When Ba4SbI2Cl3 (space group Cm) is calculated with PET-OMat-S (machine-learned potential) (remark: doubtful: the cell and its end members may not have kept one structure), the mixing energy relative to Ba$_4$SbI$_5$ and Ba$_4$SbCl$_5$ in the C2/m structure is 17.47 meV per atom.